CoPt₄Ni₄ in I4/mmm
functional: r2SCAN+rVV10
net magnetic moment: 0.76 μB per atom

Sc₂Rh₄Cu₂B in I4/mmm, neutral scandium-on-copper antisite, 36-atom host supercell
functional: HISS
density of states within about 0.4 eV of the Fermi level: 0.170 states/eV per atom

ScInTe3 in Cmc21
functional: LDA
hole mass (harmonic mean over directions): 0.368 m_e

InTe in I4/mcm, substitutional scandium impurity at the indium site (4-fold site), site fraction 1/16
functional: HSE06
calculated gap between filled and empty levels: 0.057 eV

Co₂NiAgAl₄ in C2/m, substitutional zinc impurity at the cobalt site, site fraction 1/8
functional: PBEsol
substitution energy: 1.45 eV

NaZn2AlSeS3 in Cm
functional: LDA
remark: doubtful
hole mass (harmonic mean over directions): 0.491 m_e

Ga₆NAs₄Sb in Cm, neutral gallium interstitial, 36-atom host supercell
functional: PBEsol
density of states within about 0.4 eV of the Fermi level: 0.148 states/eV per atom

Y₂PtN₂ in I4/mmm, neutral nitrogen vacancy, 25-atom host supercell
functional: PBEsol
density of states within about 0.4 eV of the Fermi level: 0.180 states/eV per atom